Simulation summary

With PBEsol, we obtain for the (110) surface of tetragonal HfZr$_4$Zn (space group P4/mmm, tetragonal) (8.9-Å-thick slab) a D(E) averaged from about 0.2 eV below to about 0.2 eV above E$_F$ of 1.464 states/eV per atom.
With r2SCAN, we obtain for the (10-10) surface of Ca2Ag (space group P-62m) (7.1 Å film) (remark: doubtful) a D(E) averaged from about 0.2 eV below to about 0.2 eV above E$_F$ of 0.863 states/eV per atom.
With PBEsol, we obtain for the (110) surface of cubic Li$_2$MgIn (space group Fm$\bar{3}$m, cubic) (9.4-Å-thick slab) a D(E) averaged from about 0.2 eV below to about 0.2 eV above E$_F$ of 0.457 states/eV per atom.
Calculations on the (110) surface of tetragonal HfPd$_2$Ag (space group P4/mmm, tetragonal) (9.6-Å-thick slab) with LDA yield a D(E) averaged from about 0.2 eV below to about 0.2 eV above E$_F$ of 0.428 states/eV per atom.